Calculated properties

* polar orthorhombic (Pca21) ZrO2 with La on 9.38% of the cation sites and V on 9.38% of the cation sites, 0 GPa, Zr26La3V3O64 quasirandom supercell, single configuration: r2SCAN+rVV10 (remark: the polar phase is strongly distorted) V/N_cation 35.14 Å^3, mean polar displacement of the anions from their fluorite sites 0.187 Å
* wurtzite Al0.75Sc0.25N with Mg on 4.17% of the cation sites and Hf on 4.17% of the cation sites, stress-free, one quasi-random Al32Sc12Hf2Mg2N48 cell, lowest unconstrained path found for polarization reversal in 48 formula units: r2SCAN+rVV10 volume per cation site at the transition state 23.22 Å^3, saddle-point c/a ratio 1.525, calculated energy band gap (at the transition state) 3.26 eV
* (Ba, W):HfO2, antipolar orthorhombic Pbca, Ba/(all cations) = 3.12%, W/(all cations) = 3.12%, 0 GPa, Hf30BaWO64 quasirandom supercell, single configuration: r2SCAN+rVV10 V/N_cation 33.26 Å^3
* wurtzite GaN co-doped with Be (25% of cation sites) and Ge (25% of cation sites), 0 GPa, Ga24Be12Ge12N48 quasirandom supercell, single configuration: r2SCAN+rVV10 V/N_cation 20.59 Å^3, c/a 1.629, mean wurtzite internal parameter u 0.3762
* Li/Hf co-doped rocksalt GaN with 12.5% Li and 25% Hf on the cation sites, 0 GPa, Ga30Hf12Li6N48 quasirandom supercell, single configuration: r2SCAN+rVV10 V/N_cation 20.86 Å^3
* Lu-substituted wurtzite GaN (33.3% cation-site substitution), (0001) film with ε_xx = ε_yy = +2% in the film plane, one Ga32Lu16N48 SQS supercell, all dipoles reversed together via the layered hexagonal structure: r2SCAN+rVV10 volume per cation site at the transition state 24.57 Å^3, saddle-point c/a ratio 1.412, calculated energy band gap (at the transition state) 1.67 eV
* polar orthorhombic (Pca21) Hf0.5Zr0.5O2 with Y on 9.38% of the cation sites and V on 9.38% of the cation sites, zero stress, single Hf13Zr13Y3V3O64 SQS cell, homogeneous polarization switching with polar and spacer layers interchanged: r2SCAN+rVV10 (remark: the polar phase is strongly distorted) volume per cation site at the transition state 34.08 Å^3, calculated energy band gap (at the transition state) 2.37 eV
* (Li, Hf) co-doped layered hexagonal AlN with 2.08% Li and 4.17% Hf on the cation sites, layers held flat, 0 GPa, Al45Hf2LiN48 quasirandom supercell, single configuration: r2SCAN+rVV10 V/N_cation 19.80 Å^3, c/a 1.259
* antipolar o-ZrO2 (Pbca) with 18.8% Tb cation substitution compensated by 4.69% vacancies on the O sublattice, 0 GPa, Zr26Tb6O61 quasirandom supercell, single configuration: r2SCAN+rVV10 (remark: the antipolar phase is strongly distorted; a more distorted form of the stress-free antipolar phase is lower) V/N_cation 34.72 Å^3
* Hf0.5Zr0.5O2 in the polar orthorhombic phase (space group Pca2_1, No. 29) with uncompensated V_O on 3.12% of O sites, film orientation (111), biaxial strain +2%, one Hf16Zr16O62 SQS, switching path: uniform, via Pbcm, oxygen through the cation planes: r2SCAN+rVV10 volume per cation site at the transition state 33.41 Å^3, calculated energy band gap (at the transition state) 1.93 eV
* zinc blende AlN with In on 16.7% of the cation sites and Y on 16.7% of the cation sites, stress-free, one quasi-random Al32In8Y8N48 cell: r2SCAN+rVV10 V/N_cation 24.45 Å^3